compound  case  method  remark  spin population summed over all Al atoms [electrons]  spin population summed over all O atoms [electrons]
theta-Al<sub>2</sub>O<sub>3</sub>  vacant aluminum site, charge +2, spin 3/2, on the Al site with 4 O at a mean 1.77 Å, about C1 symmetry  HSE06  a lower, rearranged state exists; the state is in doubt; the ground state is unsure  -0.04  3.04